Calculated properties

compound & symmetry & case & method & remark & surface energy [J/m²] \\
\hline
LiNb2O5(-111) surface & P1 & - & r2SCAN & may be polar & 1.03 \\
NiTeO4(010) surface & P21/c & - & r2SCAN & - & 1.14 \\
Hf2Au(107) surface & I4/mmm & - & r2SCAN & - & 1.93 \\
Hf4AlC2 & Cmcm & (011) surface & r2SCAN & - & 2.26 \\
ZnCN2 & P42/mmc & (101) surface & r2SCAN & - & 0.36 \\
Fe2Co3Ge & P-3m1 & (11-20) surface & r2SCAN & - & 2.24 \\
Tc3Fe13 & Amm2 & (111) surface & r2SCAN & - & 2.57 \\
KCuTe & P63/mmc & (11-20) surface & r2SCAN & - & 0.38 \\
CdZn2O3(110) surface & Cmc21 & - & r2SCAN & - & 1.07 \\
Cu2MgSnTe4(110) surface & I-4 & - & r2SCAN+rVV10 & may be polar & 0.53 \\
SbO2F(021) surface & Cc & - & r2SCAN & may be polar & 1.07 \\
BaAs8(011) surface & P-1 & - & r2SCAN & - & 0.48 \\
Mg2ZnP2(10-12) surface & P3m1 & - & r2SCAN & - & 0.73 \\
SrMg2F6(2-1-12) surface & P-31m & - & r2SCAN & - & 0.65 \\
RbAlTi3O8 & Cm & (001) surface & r2SCAN & may be polar & 1.03 \\
SrHgCl4(110) surface & I41/a & - & r2SCAN & - & 0.24 \\
BaZn(CO3)2(10-14) surface & R-3 & - & r2SCAN & - & 0.34 \\
SrSnGeO5(100) surface & C2/c & - & r2SCAN+rVV10 & - & 0.86 \\
germanium ditelluride(101) surface & I-42d & - & r2SCAN & may be polar & 0.40 \\
Na2CdS2(11-20) surface & P3m1 & - & r2SCAN+rVV10 & - & 0.50 \\
phenacite (beryllium silicate) & - & (11-20)-oriented surface & r2SCAN & - & 1.79 \\
Hf3Co8Cu(10-11) surface & R3m & - & r2SCAN & - & 2.42 \\
Sr2TmBiO6(11-1) surface & P21/c & - & r2SCAN & - & 1.19 \\
AgCd2AlTe4 & I-42m & (102) surface & r2SCAN & - & 0.31 \\